Pbca ZrO₂ doped with 6.25% Si on the cation sublattice plus 1.56% uncompensated vacancies on the O sublattice (zero stress, one Zr₃₀Si₂O₆₃ special quasirandom structure (SQS)) was studied in HSE06 on r2SCAN+rVV10 geometries (remark: not checked against measurements), where its energy above the polar orthorhombic phase (Pca2_1) equals 23.8 meV per formula unit.

Within r2SCAN with HSE06 band edges, In on Ta's site in Ta3N5 in Cmcm (on the 8f site with 6 N neighbours at a mean 2.09 Å, with the pure elements as reservoirs) (remark: not checked against measurements) is found to have a midgap formation energy of 5.92 eV and a q minimizing the formation energy E_f(q) at EF = Eg/2 above the VBM of -2 e.

As on Ga's site near the interface of Al2O3 on As-terminated In0.5Ga0.5As(001) (8.4 Å into the In0.5Ga0.5As from interface 2, the lower As-terminated (001) face of In0.5Ga0.5As against Al2O3, at a site bonded to 4 As) was studied in HISS (remark: one site in one model; the same calculation in HSE06 missed its lab check), where its effective electron correlation energy, U_eff, of the defect in charge state +1 equals 0.30 eV.

The (201) surface plane of platinum silicide (PtSi) in Pnma, no. 62 (outer planes as cut: Pt/Si/Si/Pt at depths of 0.0/0.3/0.6/0.9 Å, axes: 5.7 × 3.6 × 6.0 Å) was studied in RPBE//rev-vdW-DF2 (remark: not checked against measurements), where its E_vac − EF equals 4.77 eV. When PtSi (Pnma) is measured, the work function is 5.4 eV (approximate mid-value of reported values).

The reaction HfCl4 → HfCl3* + Cl* at a full inhibitor layer of 1,2,4-triazole (bound by triazole → C2H3N3*; 3.8 per nm²), less one molecule per cell, on Ru(0001) (clean surface) (in-plane cell area 1.57 nm²) was studied in r2SCAN+rVV10 (remark: not checked against measurements; the inhibitors move aside, over an unknown barrier), where its ΔEr for forming the adsorbed products from the non-interacting reactants equals -3.25 eV.

The etch step F2(g) → F (on a further Si and a further Si) + F (on a further Si), with the surface's Si-Si parted (the first reaction of F2 near the Si-Si back bond of (*Si)SiF3; once the site has reacted with 2 F2; Ge in place of one of the site's Si neighbours) on dimer-reconstructed Si(100)-(2×1) surface with each dimer atom capped by one F (1.18 nm² slab cell) was studied in RPBE//r2SCAN+rVV10 (remark: r2SCAN+rVV10 missed its lab check on barriers; a ligand bridges two atoms, which the equation doesn't show; another bond may react more easily; the saddle may be that of another motion), where its reverse activation barrier, Ea,rev equals 5.03 eV.

A Zn atom (bonded to 5 O; 3.28 Å from the defect) at an O vacancy holding one H (charge +1; as H on metal; the missing O was bonded to 2 In and 2 Zn; nearest metals Zn at 1.9 Å, In at 2.1 Å, In at 2.5 Å, Zn at 3.0 Å and Ga at 3.4 Å) in amorphous multicomponent oxide with In, Ga and Zn cations in a mole ratio of 1:1:2 was studied in DFT (r2SCAN) (remark: such values missed their lab check; a learned potential made the glass), where its ⁶⁷Zn quadrupolar coupling constant C_Q equals -27.6 MHz and its quadrupole asymmetry parameter η equals 0.48.

Hf(MeCp)2Me(OMe) adsorbed on bare W(110) (coverage 0.67 per nm², reacted: split into HfC13H17O (on W) and CH3 (on W), 1 Hf-C bond opened) was studied in vdW-DF2 (remark: the same calculation in r2SCAN+rVV10 missed its lab check; other products may be lower), where its E_ads for reactive adsorption from the gas phase (negative if exothermic) equals -0.99 eV.

the gas-phase reaction Mo(NMe2)4 + H2O → Mo(NMe2)3(OH) + HNMe2 was studied in transition-state theory on r2SCAN-D4//PBE0-D3(BJ) (remark: not checked against measurements; the barrier from the reactants' complex may be much higher), where its log10 of the effective first-order rate constant in s⁻¹ for 100 Pa of coreactant at 200 °C equals 1.8, its log10 of the effective first-order rate constant in s⁻¹ for 100 Pa of coreactant at 300 °C equals 1.9 and its log10 of the effective first-order rate constant in s⁻¹ for 100 Pa of coreactant at 400 °C equals 2.1.

Within DFT (LDA), Gd-doped, O-deficient tetragonal Hf₀.₅Zr₀.₅O₂ (P42/nmc) with Gd on 6.25% of cation sites and compensating vacancies on 1.56% of O sites (zero stress, one Hf₁₅Zr₁₅Gd₂O₆₃ special quasirandom structure (SQS)) (remark: not checked against measurements) is found to have a smallest pseudocubic lattice constant of 5.040 Å, a pseudocubic lattice parameter bpc, with apc ≤ bpc ≤ cpc of 5.057 Å and a length of the longest pseudocubic cell edge of 5.088 Å.

Within optB88-vdW//r2SCAN+rVV10, the reaction O-H* + Mo(cht)(CO)3 → O-Mo(CO)3(cht·H)* (Mo(cht)(CO)3 = tricarbonyl(cycloheptatriene)molybdenum) on amorphous Al2O3 with 7.2 OH per nm² (1.11 nm² cell) (remark: not checked against measurements; includes a surface proton's move; one patch of a glass that a learned potential made; the slab has a lower form) is found to have an E(adsorbed products) − E(separated reactants), with the surface annealed of -0.59 eV.

Within HSE06 ΔSCF on r2SCAN geometries, an O atom (neighbours Ga at 1.81 Å (which has 4 O), Zn at 1.89 Å (3 O), Zn at 1.97 Å (4 O); 2.97 Å from the defect) at an O vacancy holding one H (charge +1; as H on metal; the missing O was bonded to 2 Ga and 2 Zn; nearest metals Zn at 1.6 Å, Zn at 2.2 Å, Ga at 2.3 Å, Ga at 2.6 Å and Ga at 3.5 Å) in amorphous InGaZnO4 (cooled at 3 K/ps) (remark: not checked against measurements; a learned potential made the glass; without the cell's charged background, about 0.2 eV higher per unit of positive charge) is found to have an O 1s BE shift vs. mean O BE of the defect-free film of -0.59 eV.